{"formula": "clean wurtzite ZnO(101̄0)", "case": "ordered monolayer of the sulfonic acid C8H18O3S (R-SO3H → RSO3* + H*, R = octyl, H* on a surface anion)", "xc": "BEEF-vdW on rev-vdW-DF2 geometries", "remark": "this kind of calculation missed its lab check", "grafting density σ with minimum energy per molecule (σ = 2.39, 2.98 or 3.98) [molecules/nm²]": 2.98}
{"formula": "Al₂O₃(11̄02) (α phase, clean surface)", "case": "ordered monolayer of the phosphonic acid C8H19O3P (R-PO(OH)2 → RPO3H* + H*, R = octyl, H* on a surface anion)", "xc": "optB88-vdW on rev-vdW-DF2 geometries", "remark": "this kind of calculation missed its lab check; at one density or more, protons moved, so the layer isn't quite the equation's product", "optimal packing density in terms of energy per molecule, comparing 2.74 and 4.11 [molecules/nm²]": 4.11}
{"formula": "pristine (111) facet of Ag", "case": "ordered monolayer of the phosphonic acid C11H23O3P (R-PO(OH)2 → RPO3H* + ½ H2, R = undec-10-enyl)", "xc": "rev-vdW-DF2", "remark": "this kind of calculation missed its lab check", "grafting density σ with minimum energy per molecule (σ = 3.47, 3.97 or 4.63) [molecules/nm²]": 3.97}
{"formula": "pristine (0001) facet of Ti", "case": "ordered monolayer of the carboxylic acid C5H10O2 (R-COOH → RCOO* + ½ H2, R = butyl)", "xc": "r2SCAN+rVV10 on rev-vdW-DF2 geometries", "remark": "this kind of calculation missed its lab check; r2SCAN+rVV10's magnetism here may be an artefact; at one density or more, a carboxylate has bent over, and binds through its carbon too; at one density or more, without spin, though the layer may be magnetic", "grafting density σ with minimum energy per molecule (σ = 3.85, 4.49 or 5.39) [molecules/nm²]": 3.85}
{"formula": "bare CoSi2(111), ending in a Si-Co-Si trilayer", "case": "ordered monolayer of the amine C8H19N (R-NH2 → RNH2*, R = octyl)", "xc": "rev-vdW-DF2", "remark": "this kind of calculation missed its lab check; at one density or more, not every molecule is bonded to the surface", "grafting density σ with minimum energy per molecule (σ = 3.28, 4.1 or 5.47) [molecules/nm²]": 3.28}
{"formula": "bare tetragonal W2N(001), of the β-Mo2N type", "case": "ordered monolayer of the amine C12H27N (R-NH2 → RNH2*, R = dodecyl)", "xc": "rev-vdW-DF2", "remark": "this kind of calculation missed its lab check", "optimal packing density in terms of energy per molecule, comparing 3.64 and 5.46 [molecules/nm²]": 3.64}
{"formula": "bare m-ZrO₂(1̄11) surface", "case": "ordered monolayer of the phosphonic acid C11H26NO3P (R-PO(OH)2 → RPO3H* + H*, R = 11-aminoundecyl, H* on a surface anion)", "xc": "BEEF-vdW on rev-vdW-DF2 geometries", "remark": "this kind of calculation missed its lab check; at one density or more, a proton has passed between the heads, so the equation gives their average form; at one density or more, protons moved, so the layer isn't quite the equation's product", "optimal packing density in terms of energy per molecule, comparing 2.25 and 4.51 [molecules/nm²]": 2.25}
{"formula": "bare tetragonal SrTiO3(001), SrO-ended", "case": "ordered monolayer of the amine C6H7N (R-NH2 → RNH2*, R = phenyl)", "xc": "rev-vdW-DF2", "remark": "this kind of calculation missed its lab check; at one density or more, protons moved, so the layer isn't quite the equation's product", "grafting density σ with minimum energy per molecule (σ = 2.2, 3.3 or 4.95) [molecules/nm²]": 2.20}
{"formula": "bare Ni(111)", "case": "ordered monolayer of the amine C12H27N (R-NH2 → RNH2*, R = dodecyl)", "xc": "BEEF-vdW on rev-vdW-DF2 geometries", "remark": "this kind of calculation missed its lab check", "grafting density σ with minimum energy per molecule (σ = 3.85, 4.81 or 5.5) [molecules/nm²]": 4.81}
{"formula": "pristine (111) facet of Pt", "case": "ordered monolayer of the thiol C11H24OS (R-SH → RS* + ½ H2, R = 11-hydroxyundecyl)", "xc": "rev-vdW-DF2", "remark": "this kind of calculation missed its lab check", "grafting density σ with minimum energy per molecule (σ = 3.75, 4.28 or 5) [molecules/nm²]": 3.75}
{"formula": "uncoated rutile-phase SnO₂(110)", "case": "ordered monolayer of the amine C10H6F17N (R-NH2 → RNH2*, R = 1H,1H,2H,2H-perfluorodecyl)", "xc": "r2SCAN+rVV10 on rev-vdW-DF2 geometries", "remark": "this kind of calculation missed its lab check; sensitive to the slab's thickness", "grafting density σ with minimum energy per molecule (σ = 1.86, 2.33 or 3.11) [molecules/nm²]": 2.33}
{"formula": "bare rutile GeO2(110)", "case": "ordered monolayer of the sulfonic acid C8H18O3S (R-SO3H → RSO3* + H*, R = octyl, H* on a surface anion)", "xc": "optB88-vdW on rev-vdW-DF2 geometries", "remark": "this kind of calculation missed its lab check; sensitive to the slab's thickness; at one density or more, not every molecule is bonded to the surface", "grafting density σ with minimum energy per molecule (σ = 2.8, 3.74 or 4.2) [molecules/nm²]": 2.80}
{"formula": "clean hexagonal La₂O₃(0001) slab", "case": "ordered monolayer of the sulfonic acid C8H18O3S (R-SO3H → RSO3* + H*, R = octyl, H* on a surface anion)", "xc": "r2SCAN+rVV10 on rev-vdW-DF2 geometries", "remark": "this kind of calculation missed its lab check; at one density or more, includes a rearrangement of the surface", "grafting density σ with minimum energy per molecule (σ = 2.99, 3.74 or 4.99) [molecules/nm²]": 2.99}
{"formula": "bare (101̄0) surface of GaN", "case": "ordered monolayer of the carboxylic acid C12H25NO2 (R-COOH → RCOO* + H*, R = 11-aminoundecyl, H* on a surface anion)", "xc": "optB88-vdW on rev-vdW-DF2 geometries", "remark": "this kind of calculation missed its lab check", "grafting density σ with minimum energy per molecule (σ = 2.43, 3.04 or 4.06) [molecules/nm²]": 3.04}
{"formula": "pristine (110) facet of Cu", "case": "ordered monolayer of the thiol C4H10S (R-SH → RS* + ½ H2, R = butyl)", "xc": "BEEF-vdW on rev-vdW-DF2 geometries", "remark": "this kind of calculation missed its lab check; without the metal adatoms that real thiolates bind", "grafting density σ with minimum energy per molecule (σ = 3.72, 4.46 or 5.58) [molecules/nm²]": 4.46}
{"formula": "bare (101̄0) surface of AlN", "case": "ordered monolayer of the carboxylic acid C9H18O2 (R-COOH → RCOO* + H*, R = octyl, H* on a surface anion)", "xc": "optB88-vdW on rev-vdW-DF2 geometries", "remark": "this kind of calculation missed its lab check", "grafting density σ with minimum energy per molecule (σ = 2.59, 3.24 or 4.32) [molecules/nm²]": 3.24}
{"formula": "uncoated rutile-phase TiO₂(110)", "case": "ordered monolayer of the phosphonic acid C11H25O4P (R-PO(OH)2 → RPO3H* + H*, R = 11-hydroxyundecyl, H* on a surface anion)", "xc": "optB88-vdW on rev-vdW-DF2 geometries", "remark": "this kind of calculation missed its lab check; sensitive to the slab's thickness; at one density or more, not every molecule is bonded to the surface; at one density or more, protons moved, so the layer isn't quite the equation's product", "grafting density σ with minimum energy per molecule (σ = 2.61, 3.49 or 5.23) [molecules/nm²]": 2.61}
{"formula": "pristine (111) facet of Pd", "case": "ordered monolayer of the thiol C8H18S (R-SH → RS* + ½ H2, R = octyl)", "xc": "r2SCAN+rVV10 on rev-vdW-DF2 geometries", "remark": "this kind of calculation missed its lab check; r2SCAN+rVV10's magnetism here may be an artefact", "grafting density σ with minimum energy per molecule (σ = 3.81, 4.36 or 5.09) [molecules/nm²]": 3.81}
{"formula": "bare (110) surface of NiAl", "case": "ordered monolayer of the amine C6H7N (R-NH2 → RNH2*, R = phenyl)", "xc": "optB88-vdW on rev-vdW-DF2 geometries", "remark": "this kind of calculation missed its lab check", "optimal packing density in terms of energy per molecule, comparing 3.46 and 4.33 [molecules/nm²]": 3.46}